Calculated properties

In3GaSb4 in I-42m by r2SCAN meta-GGA => average volume per atom 33.6 Å³/atom
Ti2BTe in R-3m by DFT-LDA => average volume per atom 15.4 Å³/atom
WCo in Pm-3m, no. 221 by EAM (force field) (remark: not the ground state) => average volume per atom 13.8 Å³/atom
MgSe in R3m, +2% uniaxial strain along [1-100] by DFT (PBEsol) => average volume per atom 26.3 Å³/atom